Crystal & System & Theory & Remark & Peak electron-impact total ionization cross section (TICS) [Å²] & Electron energy at the peak of the ionisation cross section [eV] \\
\hline
gaseous ZrH3 & name: zirconium trihydride & binary-encounter-Bethe (BEB) theory on Hartree-Fock orbitals with an ωB97M-V threshold & not checked against measurements; Hartree-Fock's electronic state may differ from DFT's & 6.81 & 57 \\
gaseous TiCl4(CO) & name: carbonyltetrachlorotitanium & binary-encounter-Bethe (BEB) theory on Hartree-Fock orbitals with an ωB97M-V threshold & not checked against measurements; Hartree-Fock's electronic state may differ from DFT's & 17.1 & 76 \\
gaseous SiMe3(iBu) & name: isobutyltrimethylsilane & binary-encounter-Bethe (BEB) theory on Hartree-Fock orbitals with an ωB97M-V threshold & not checked against measurements & 22.6 & 73 \\
gaseous COI2 & name: diiodooxocarbon & binary-encounter-Bethe (BEB) theory on Hartree-Fock orbitals with an ωB97M-V threshold & not checked against measurements & 12.3 & 63 \\